Computed values

Crystal  Symmetry  Case  Theory  Remark  Isotropic ¹⁴N hfcc [MHz]  ¹⁴N dipolar HFCC A$_{dip}$ (A∥ = A$_{iso}$ + 2A_dip) [MHz]  Quadrupolar coupling constant C$_Q$ for nitrogen-14 [MHz]  N↑ − N↓ in the atom's Voronoi cell [electrons]
beta-Si3N4  P63/m  Si on N's site, charge 0, spin 1/2, on the N site with 3 Si at a mean 1.73 Å, about C3h symmetry, nucleus: N with 3 Si at 1.73 Å, 5.78 Å from the atom with the most spin, mean of 2 alike  PBEsol on HSE06 geometries  this charge is never the stable one  0.55  0.27  -2.13  0.005
wurtzite GaN  -  substitutional Cr on the Ga site (Cr$_{Ga}$), charge 0, spin 3/2, about C1 symmetry, nucleus: N with 3 Ga at 1.95 Å and 1 Cr at 1.96 Å, 1.96 Å from the atom with the most spin  PBEsol on HSE06 geometries  -  -2.42  -0.73  -0.16  0.010